{"formula": "Sn2CuPd3", "sg": "Immm", "xc": "PET-OMAD-S (machine-learned potential)", "frequency of the lowest Γ-point optical mode (negative values denote imaginary frequencies) [cm-1]": 48.76}